r2SCAN gives Sc₂ZnIn (P4/mmm, tetragonal) a nearest-neighbour Sc–In distance of 2.99 angstrom and a nearest-neighbour Sc–Zn distance of 2.99 angstrom.
r2SCAN gives La₃RuAl (P1̄, triclinic) a number of 5d electrons per lanthanum atom in filled states of 2.2, a La 5d-band center vs. EF (occupied states) of -1.68 eV, a number of 4f electrons per lanthanum atom in filled states of 0.2, a La 4f-band center vs. EF (occupied states) of -1.46 eV, a number of 4d electrons per ruthenium atom in filled states of 7.4 and a Ru 4d-band center vs. EF (occupied states) of -2.20 eV.
r2SCAN predicts that ZrPd₅Au₆ (Immm, orthorhombic) has a number of 4d electrons per zirconium atom in filled states of 2.8, a Zr 4d-band center vs. EF (occupied states) of -3.55 eV, a number of 4d electrons per palladium atom in filled states of 9.4, a Pd 4d-band center vs. EF (occupied states) of -2.39 eV, a number of 5d electrons per gold atom in filled states of 9.7 and an Au 5d-band center vs. EF (occupied states) of -4.57 eV.
r2SCAN gives CaPt₃Si (I4mm, tetragonal) an ε2^inter(3 eV) of 12 and an ε2^inter(5 eV) of 5.5.
HSE06 predicts that LaBiO₂Se (P2₁/m, monoclinic) has a computed band gap of 3.09 eV.
r2SCAN gives VRh₆Ir (P4/mmm, tetragonal) an absorption cross section per particle volume (C_abs/V) for a small sphere immersed in water, 400 to 700 nm of 6.0 μm²/μm³ and an absorption cross section per particle volume (C_abs/V) for a small sphere immersed in water, 700 to 1350 nm of 2.0 μm²/μm³.
r2SCAN predicts that Fr₂AgF₆ (I4/mmm, tetragonal) has an electron DOS effective mass of 8.5 m0, a conduction band effective density of states Nc at room temperature of 6.2e+20 cm^-3, a spacing of the two lowest conduction bands in the spin channel of the CBM of 0.35 eV, a hole density-of-states effective mass of 30 m0, an effective density of states in the valence band at room temperature of 4.1e+21 cm^-3 and an energy offset ΔE to the next same-spin valence band of 0.99 eV.
r2SCAN+rVV10 gives BaSr₂Pd₂ (Cmc2₁, orthorhombic) an ε2^inter(3 eV) of 7.0 and an ε2^inter(5 eV) of 2.9.
HSE06 predicts that K9Fe2S7 (P213) has a computed band gap of 2.92 eV.
HSE06 predicts that RbIBrF (R3m, rhombohedral) has a computed smallest direct gap of 3.00 eV, a computed Eg (with SOC) of 2.67 eV and a computed minimum direct band gap with spin-orbit coupling of 2.72 eV.
r2SCAN + SOC gives VAl₁₂ (Im3̄, cubic) a total spin magnetisation (μ₀M_spin) of 0.09 T.
r2SCAN gives K₄BiTa₃O₁₂ (Im3̄m, cubic) an enthalpy of formation of -2.50 eV atom⁻¹.